Calculated properties

YScSe₃ (#5) | r2SCAN+rVV10 | 4d-projected electron count per Y site in the occupied bands: 1.8 | 3d-projected electron count per Sc site in the occupied bands: 1.6 | 4p-projected electron count per Se site in the occupied bands: 4.7 | mean energy of the filled selenium 4p states measured from the valence band edge: -2.22 eV
Ba₃Au₄As₄ (#12) | r2SCAN+rVV10 | 5p-projected electron count per Ba site in the occupied bands: 6.0 | centroid of the occupied Ba 5p PDOS (E_F = 0): -13.89 eV | 5d-projected electron count per Au site in the occupied bands: 9.7 | centroid of the occupied Au 5d PDOS (E_F = 0): -4.94 eV | 4s-projected electron count per As site in the occupied bands: 1.8 | centroid of the occupied As 4s PDOS (E_F = 0): -11.21 eV
YbGa₄Ge₂ (#108) | DFT-r2SCAN | 5d-projected electron count per Yb site in the occupied bands: 1.9 | centroid of the occupied Yb 5d PDOS (E_F = 0): -4.29 eV | 4f-projected electron count per Yb site in the occupied bands: 13.7 | centroid of the occupied Yb 4f PDOS (E_F = 0): -0.54 eV | 4s-projected electron count per Ga site in the occupied bands: 1.0 | centroid of the occupied Ga 4s PDOS (E_F = 0): -6.89 eV
Gd (elemental gadolinium) (#166) | DFT-r2SCAN | 5d-projected electron count per Gd site in the occupied bands: 2.1 | centroid of the occupied Gd 5d PDOS (E_F = 0): -1.13 eV | 4f-projected electron count per Gd site in the occupied bands: 7.0 | centroid of the occupied Gd 4f PDOS (E_F = 0): -5.74 eV
MgNb₂Rh₂ (#127) | DFT-r2SCAN | 4d-projected electron count per Nb site in the occupied bands: 4.3 | centroid of the occupied Nb 4d PDOS (E_F = 0): -2.48 eV | 4d-projected electron count per Rh site in the occupied bands: 8.2 | centroid of the occupied Rh 4d PDOS (E_F = 0): -3.25 eV
Y₂Sc₃Pt₂ (#12) | DFT-r2SCAN | 4d-projected electron count per Y site in the occupied bands: 2.1 | centroid of the occupied Y 4d PDOS (E_F = 0): -1.58 eV | 3d-projected electron count per Sc site in the occupied bands: 1.8 | centroid of the occupied Sc 3d PDOS (E_F = 0): -1.80 eV | 5d-projected electron count per Pt site in the occupied bands: 9.0 | centroid of the occupied Pt 5d PDOS (E_F = 0): -3.88 eV
BiPd₂F₈ (#12) | r2SCAN+rVV10 | 6s-projected electron count per Bi site in the occupied bands: 1.8 | centroid of the occupied Bi 6s PDOS (E_F = 0): -8.91 eV | 6p-projected electron count per Bi site in the occupied bands: 0.9 | centroid of the occupied Bi 6p PDOS (E_F = 0): -6.23 eV | 4d-projected electron count per Pd site in the occupied bands: 8.2 | centroid of the occupied Pd 4d PDOS (E_F = 0): -2.65 eV
Tl₂AgF₆ (#136) | DFT-r2SCAN | 2p-projected electron count per F site in the occupied bands: 5.6 | centroid of the occupied F 2p PDOS (E_F = 0): -4.96 eV
AuRhCl₄ (#15) | r2SCAN+rVV10 | 5d-projected electron count per Au site in the occupied bands: 9.6 | mean energy of the filled gold 5d states measured from the valence band edge: -1.72 eV | 4d-projected electron count per Rh site in the occupied bands: 7.6 | mean energy of the filled rhodium 4d states measured from the valence band edge: -2.14 eV | 3p-projected electron count per Cl site in the occupied bands: 5.3 | mean energy of the filled chlorine 3p states measured from the valence band edge: -3.15 eV
AmVSiO5 (P-1) | r2SCAN+U | 3p-projected electron count per Si site in the occupied bands: 0.9 | mean energy of the filled silicon 3p states measured from the valence band edge: -6.47 eV | 2p-projected electron count per O site in the occupied bands: 5.0 | mean energy of the filled oxygen 2p states measured from the valence band edge: -4.76 eV
YCrGeO₅ (#55) | r2SCAN+U | 4p-projected electron count per Ge site in the occupied bands: 0.9 | mean energy of the filled germanium 4p states measured from the valence band edge: -5.54 eV | 2p-projected electron count per O site in the occupied bands: 5.0 | mean energy of the filled oxygen 2p states measured from the valence band edge: -3.54 eV
SrMg2GaGe (I4mm) | DFT-r2SCAN | 4s-projected electron count per Ga site in the occupied bands: 1.5 | centroid of the occupied Ga 4s PDOS (E_F = 0): -6.37 eV | 4p-projected electron count per Ga site in the occupied bands: 3.3 | centroid of the occupied Ga 4p PDOS (E_F = 0): -2.02 eV | 4s-projected electron count per Ge site in the occupied bands: 1.6 | centroid of the occupied Ge 4s PDOS (E_F = 0): -8.60 eV
RbBi(SO4)2 (R-3) | DFT-r2SCAN | 4p-projected electron count per Rb site in the occupied bands: 6.0 | mean energy of the filled rubidium 4p states measured from the valence band edge: -8.00 eV | 6s-projected electron count per Bi site in the occupied bands: 1.9 | mean energy of the filled bismuth 6s states measured from the valence band edge: -8.07 eV | 6p-projected electron count per Bi site in the occupied bands: 1.1 | mean energy of the filled bismuth 6p states measured from the valence band edge: -5.31 eV
Pd₁₂Zn₃As (#123) | DFT-r2SCAN | 4p-projected electron count per As site in the occupied bands: 3.2 | centroid of the occupied As 4p PDOS (E_F = 0): -4.91 eV
Cu11Sb3 (Amm2) | DFT-r2SCAN | 3d-projected electron count per Cu site in the occupied bands: 9.8 | centroid of the occupied Cu 3d PDOS (E_F = 0): -3.33 eV | 5s-projected electron count per Sb site in the occupied bands: 1.7 | centroid of the occupied Sb 5s PDOS (E_F = 0): -10.20 eV | 5p-projected electron count per Sb site in the occupied bands: 4.0 | centroid of the occupied Sb 5p PDOS (E_F = 0): -4.54 eV
LaRh2IrAl4 (R-3m) | DFT-r2SCAN | 5d-projected electron count per Ir site in the occupied bands: 8.2 | centroid of the occupied Ir 5d PDOS (E_F = 0): -3.52 eV | 3p-projected electron count per Al site in the occupied bands: 2.0 | centroid of the occupied Al 3p PDOS (E_F = 0): -3.59 eV
Tl2SnS2 (P21/c) | r2SCAN+rVV10 | 3p-projected electron count per S site in the occupied bands: 4.6 | mean energy of the filled sulfur 3p states measured from the valence band edge: -2.95 eV
C₁₀H₈AgCuN₅O₈ (#2) | r2SCAN+rVV10 | 2p-projected electron count per O site in the occupied bands: 4.7 | mean energy of the filled oxygen 2p states measured from the valence band edge: -4.05 eV | 2p-projected electron count per N site in the occupied bands: 2.9 | mean energy of the filled nitrogen 2p states measured from the valence band edge: -5.99 eV | 1s-projected electron count per H site in the occupied bands: 0.6 | mean energy of the filled hydrogen 1s states measured from the valence band edge: -7.03 eV
C18H24Au2Cl2N8P2 (P-1) | r2SCAN+rVV10 | 2p-projected electron count per N site in the occupied bands: 3.3 | mean energy of the filled nitrogen 2p states measured from the valence band edge: -4.18 eV | 1s-projected electron count per H site in the occupied bands: 0.7 | mean energy of the filled hydrogen 1s states measured from the valence band edge: -5.67 eV | 3p-projected electron count per Cl site in the occupied bands: 5.6 | mean energy of the filled chlorine 3p states measured from the valence band edge: -2.05 eV
Ti₅PdZn₄ (#47) | DFT-r2SCAN | 3d-projected electron count per Ti site in the occupied bands: 3.1 | centroid of the occupied Ti 3d PDOS (E_F = 0): -1.49 eV | 4d-projected electron count per Pd site in the occupied bands: 9.2 | centroid of the occupied Pd 4d PDOS (E_F = 0): -3.80 eV | 3d-projected electron count per Zn site in the occupied bands: 9.9 | centroid of the occupied Zn 3d PDOS (E_F = 0): -7.23 eV
CsYSiO₄ (#11) | DFT-r2SCAN | 5p-projected electron count per Cs site in the occupied bands: 5.9 | mean energy of the filled cesium 5p states measured from the valence band edge: -6.49 eV | 4d-projected electron count per Y site in the occupied bands: 1.1 | mean energy of the filled yttrium 4d states measured from the valence band edge: -2.44 eV | 3p-projected electron count per Si site in the occupied bands: 0.9 | mean energy of the filled silicon 3p states measured from the valence band edge: -3.44 eV
Fr₂LiTlF₆ (#225) | DFT-r2SCAN | 6s-projected electron count per Tl site in the occupied bands: 0.7 | mean energy of the filled thallium 6s states measured from the valence band edge: -4.35 eV | 6p-projected electron count per Tl site in the occupied bands: 0.6 | mean energy of the filled thallium 6p states measured from the valence band edge: -2.59 eV | 2p-projected electron count per F site in the occupied bands: 5.7 | mean energy of the filled fluorine 2p states measured from the valence band edge: -0.98 eV
Sr₈Au₃In₄N₅ (#71) | DFT-r2SCAN | 2p-projected electron count per N site in the occupied bands: 4.7 | centroid of the occupied N 2p PDOS (E_F = 0): -2.55 eV
C12H8Cl3NO2S (P-1) | r2SCAN+rVV10 | 2p-projected electron count per C site in the occupied bands: 2.7 | mean energy of the filled carbon 2p states measured from the valence band edge: -5.01 eV | 1s-projected electron count per H site in the occupied bands: 0.6 | mean energy of the filled hydrogen 1s states measured from the valence band edge: -6.25 eV | 2p-projected electron count per O site in the occupied bands: 4.8 | mean energy of the filled oxygen 2p states measured from the valence band edge: -3.95 eV
C₁₅H₈Cl₅NO (#2) | r2SCAN+rVV10 | 2p-projected electron count per C site in the occupied bands: 2.6 | mean energy of the filled carbon 2p states measured from the valence band edge: -5.33 eV | 1s-projected electron count per H site in the occupied bands: 0.7 | mean energy of the filled hydrogen 1s states measured from the valence band edge: -5.52 eV | 2p-projected electron count per O site in the occupied bands: 4.2 | mean energy of the filled oxygen 2p states measured from the valence band edge: -4.45 eV
YCrFe₁₁ (#44) | DFT-r2SCAN | 4d-projected electron count per Y site in the occupied bands: 2.4 | centroid of the occupied Y 4d PDOS (E_F = 0): -2.43 eV | 3d-projected electron count per Cr site in the occupied bands: 4.9 | centroid of the occupied Cr 3d PDOS (E_F = 0): -2.92 eV | 3d-projected electron count per Fe site in the occupied bands: 6.7 | centroid of the occupied Fe 3d PDOS (E_F = 0): -2.61 eV
LaMg₂In₂ (#139) | DFT-r2SCAN | 5d-projected electron count per La site in the occupied bands: 2.1 | centroid of the occupied La 5d PDOS (E_F = 0): -1.68 eV | 4f-projected electron count per La site in the occupied bands: 0.1 | centroid of the occupied La 4f PDOS (E_F = 0): -1.13 eV | 5s-projected electron count per In site in the occupied bands: 1.3 | centroid of the occupied In 5s PDOS (E_F = 0): -5.87 eV
La4AgAl (P21/m) | DFT-r2SCAN | 5d-projected electron count per La site in the occupied bands: 2.3 | centroid of the occupied La 5d PDOS (E_F = 0): -1.21 eV | 4f-projected electron count per La site in the occupied bands: 0.1 | centroid of the occupied La 4f PDOS (E_F = 0): -0.91 eV | 4d-projected electron count per Ag site in the occupied bands: 9.7 | centroid of the occupied Ag 4d PDOS (E_F = 0): -5.08 eV
V₂Ni₂Ga (#65) | DFT-r2SCAN | 4p-projected electron count per Ga site in the occupied bands: 2.6 | centroid of the occupied Ga 4p PDOS (E_F = 0): -3.76 eV
Fe₂CoSnC (#65) | DFT-r2SCAN | 5p-projected electron count per Sn site in the occupied bands: 3.0 | centroid of the occupied Sn 5p PDOS (E_F = 0): -4.39 eV | 2p-projected electron count per C site in the occupied bands: 3.5 | centroid of the occupied C 2p PDOS (E_F = 0): -5.46 eV
CsRbTl₂Br₈ (#82) | r2SCAN+rVV10 | 5p-projected electron count per Cs site in the occupied bands: 6.0 | mean energy of the filled cesium 5p states measured from the valence band edge: -6.20 eV | 4p-projected electron count per Rb site in the occupied bands: 6.0 | mean energy of the filled rubidium 4p states measured from the valence band edge: -8.94 eV | 6s-projected electron count per Tl site in the occupied bands: 1.1 | mean energy of the filled thallium 6s states measured from the valence band edge: -5.59 eV
SrAlTaO₅ (#15) | DFT-r2SCAN | 3p-projected electron count per Al site in the occupied bands: 0.7 | mean energy of the filled aluminum 3p states measured from the valence band edge: -3.00 eV | 5d-projected electron count per Ta site in the occupied bands: 2.3 | mean energy of the filled tantalum 5d states measured from the valence band edge: -3.51 eV | 2p-projected electron count per O site in the occupied bands: 5.1 | mean energy of the filled oxygen 2p states measured from the valence band edge: -2.00 eV